Computed values

| Formula | Space group | Case | Theory | Remark | Result |
|---|---|---|---|---|---|
| Al$_{8}$Rh$_{2}$Fe | - | thin (001)-oriented layer, about 11 Å thick (on the ordered crystal's own axes), with Ga for the outermost Al | DFT-r2SCAN | doubtful | vacuum work function 4.5 eV |
| Ti2Mo3 | C2/m | (100) surface, 12.7 Å film | DFT-r2SCAN | - | vacuum work function 3.5 eV |
| CoFCl | P2$_{1}$/m | 2D slab, 2 layers | mTASK | - | directionally averaged hole effective mass (harmonic mean) 6.072 m_e; maximum spin magnetic moment on a single atom 2.801 Bohr magnetons |
| Pt$_{3}$Co | I4/mmm | zinc substituting for cobalt, 1 in 8 | DFT-r2SCAN | - | DOS near E$_{F}$ (about ±0.4 eV) 0.978 states/eV per atom; spin polarisation in the vicinity of the Fermi level -23.43 %; total magnetic moment per cell 21.47 Bohr magnetons; maximum spin magnetic moment on a single atom 2.232 Bohr magnetons |